Calculated properties

single Pd adatom on a pseudomorphic Pd monolayer on Cu(111) by r²SCAN+rVV10 (remark: this method missed its lab check on metal adatoms; the added element's arrangement is assumed; one such structure, met by chance) → adsorption energy from the free atom, once it has entered or rearranged the surface -3.587 eV
a single Mo adatom on Al(100) by r²SCAN+rVV10 (remark: this method missed its lab check on metal adatoms; probably depends on the cell's size; functionals disagree on its spin; one such structure, met by chance) → adsorption energy from the free atom, once it has entered or rearranged the surface -5.555 eV